First-principles data

Ba₂SrHf₂O₇ in I4/mmm, #139 was studied in r2SCAN, where its frequency of the strongest IR mode equals 560 cm⁻¹, its intensity of the strongest IR band equals 2917 km/mol, its total integrated IR intensity equals 12509 km/mol and its highest polar LO phonon frequency equals 771 cm⁻¹.

Within r2SCAN+rVV10 and r2SCAN, Ba₃Sr₂CaS₆ in C2/m, #12 is found to have a frequency of the strongest IR mode of 175 cm⁻¹, an intensity of the strongest IR band of 887 km/mol, a total integrated IR intensity of 4555 km/mol and a highest polar LO phonon frequency of 287 cm⁻¹.

Within r2SCAN, MgAl₆O₁₀ in Cm, #8 is found to have a frequency of the strongest IR mode of 510 cm⁻¹, an intensity of the strongest IR band of 979 km/mol, a total integrated IR intensity of 12662 km/mol and a highest polar LO phonon frequency of 925 cm⁻¹.

Within r2SCAN, BaPtTeO6 in P312 is found to have a frequency of the strongest IR mode of 495 cm⁻¹, an intensity of the strongest IR band of 2763 km/mol, a total integrated IR intensity of 4607 km/mol and a highest polar LO phonon frequency of 676 cm⁻¹.

Rb₂CoS₂ in Ibam, #72 was studied in r2SCAN+rVV10 and HSE06, where its frequency of the strongest IR mode equals 268 cm⁻¹, its intensity of the strongest IR band equals 440 km/mol, its total integrated IR intensity equals 927 km/mol and its highest polar LO phonon frequency equals 331 cm⁻¹.

Within r2SCAN+rVV10 and HSE06, Cu(IO3)(OH) in Pnma is found to have a frequency of the strongest IR mode of 3382 cm⁻¹, an intensity of the strongest IR band of 971 km/mol, a total integrated IR intensity of 5282 km/mol and a highest polar LO phonon frequency of 3410 cm⁻¹.

Within r2SCAN and HSE06, La₄CuO₇ in C2/m, #12 is found to have a frequency of the strongest IR mode of 277 cm⁻¹, an intensity of the strongest IR band of 2727 km/mol, a total integrated IR intensity of 10539 km/mol and a highest polar LO phonon frequency of 605 cm⁻¹.

Nd₂O₂Se in P-3m1, #164 was studied in r2SCAN, where its frequency of the strongest IR mode equals 331 cm⁻¹, its intensity of the strongest IR band equals 2123 km/mol, its total integrated IR intensity equals 3733 km/mol and its highest polar LO phonon frequency equals 534 cm⁻¹.

Ba3ZrSn2O9 in P-3m1 was studied in r2SCAN, where its frequency of the strongest IR mode equals 253 cm⁻¹, its intensity of the strongest IR band equals 5056 km/mol, its total integrated IR intensity equals 14334 km/mol and its highest polar LO phonon frequency equals 739 cm⁻¹.

Lu₂Ti₄O₁₁ in C2/c, #15 was studied in r2SCAN, where its frequency of the strongest IR mode equals 194 cm⁻¹, its intensity of the strongest IR band equals 3117 km/mol, its total integrated IR intensity equals 23898 km/mol and its highest polar LO phonon frequency equals 820 cm⁻¹.

Ba₂ZrSe₂S₂ in I4/mmm, #139 was studied in r2SCAN+rVV10 and r2SCAN, where its frequency of the strongest IR mode equals 352 cm⁻¹, its intensity of the strongest IR band equals 2596 km/mol, its total integrated IR intensity equals 5504 km/mol and its highest polar LO phonon frequency equals 425 cm⁻¹.

Within r2SCAN+U and HSE06, NiZrF6 in R-3 is found to have a frequency of the strongest IR mode of 503 cm⁻¹, an intensity of the strongest IR band of 1410 km/mol, a total integrated IR intensity of 2894 km/mol and a highest polar LO phonon frequency of 653 cm⁻¹.

SrBi₂O(BO₃)₂ in P6₃/m, #176 was studied in r2SCAN+rVV10 and r2SCAN, where its frequency of the strongest IR mode equals 1294 cm⁻¹, its intensity of the strongest IR band equals 3532 km/mol, its total integrated IR intensity equals 11189 km/mol and its highest polar LO phonon frequency equals 1376 cm⁻¹.

HgBeS₂ in Pmn2₁, #31 was studied in r2SCAN, where its frequency of the strongest IR mode equals 529 cm⁻¹, its intensity of the strongest IR band equals 662 km/mol, its total integrated IR intensity equals 2159 km/mol and its highest polar LO phonon frequency equals 590 cm⁻¹.

Sr₂MnHfS₅ in Cmc2₁, #36 was studied in r2SCAN and PBEsol+U, where its frequency of the strongest IR mode equals 142 cm⁻¹, its intensity of the strongest IR band equals 886 km/mol, its total integrated IR intensity equals 3893 km/mol and its highest polar LO phonon frequency equals 360 cm⁻¹.

Within r2SCAN+U and HSE06, K2Zn4Mn2Si4O15 in Imm2 is found to have a frequency of the strongest IR mode of 946 cm⁻¹, an intensity of the strongest IR band of 1825 km/mol, a total integrated IR intensity of 15757 km/mol and a highest polar LO phonon frequency of 1097 cm⁻¹.

Rb₃Ti₂Cl₉ in Cmc2₁, #36 was studied in r2SCAN+U+rVV10 and HSE06, where its frequency of the strongest IR mode equals 349 cm⁻¹, its intensity of the strongest IR band equals 430 km/mol, its total integrated IR intensity equals 2537 km/mol and its highest polar LO phonon frequency equals 390 cm⁻¹.

Within r2SCAN+rVV10 and r2SCAN, CaSn₂N₂ in R-3m, #166 is found to have a frequency of the strongest IR mode of 351 cm⁻¹, an intensity of the strongest IR band of 4128 km/mol, a total integrated IR intensity of 5568 km/mol and a highest polar LO phonon frequency of 573 cm⁻¹.

Within r2SCAN+rVV10 and r2SCAN, Sr2Bi2Te5 in P-3m1 is found to have a frequency of the strongest IR mode of 80 cm⁻¹, an intensity of the strongest IR band of 823 km/mol, a total integrated IR intensity of 2438 km/mol and a highest polar LO phonon frequency of 174 cm⁻¹.

Within r2SCAN+U and HSE06, MgCoSnO₄ in Imma, #74 is found to have a frequency of the strongest IR mode of 418 cm⁻¹, an intensity of the strongest IR band of 1275 km/mol, a total integrated IR intensity of 3948 km/mol and a highest polar LO phonon frequency of 693 cm⁻¹.

WO(PO₄) in P2₁2₁2₁, #19 was studied in r2SCAN+U and HSE06, where its frequency of the strongest IR mode equals 1054 cm⁻¹, its intensity of the strongest IR band equals 2048 km/mol, its total integrated IR intensity equals 10810 km/mol and its highest polar LO phonon frequency equals 1242 cm⁻¹.

Sr₄PdO₆ in R-3c, #167 was studied in r2SCAN, where its frequency of the strongest IR mode equals 449 cm⁻¹, its intensity of the strongest IR band equals 1886 km/mol, its total integrated IR intensity equals 6375 km/mol and its highest polar LO phonon frequency equals 566 cm⁻¹.

NiCoP₂O₇ in C2, #5 was studied in r2SCAN+U and HSE06, where its frequency of the strongest IR mode equals 1059 cm⁻¹, its intensity of the strongest IR band equals 2191 km/mol, its total integrated IR intensity equals 8778 km/mol and its highest polar LO phonon frequency equals 1240 cm⁻¹.

BaCaTa₂O₇ in Immm, #71 was studied in r2SCAN, where its frequency of the strongest IR mode equals 172 cm⁻¹, its intensity of the strongest IR band equals 2050 km/mol, its total integrated IR intensity equals 15360 km/mol and its highest polar LO phonon frequency equals 865 cm⁻¹.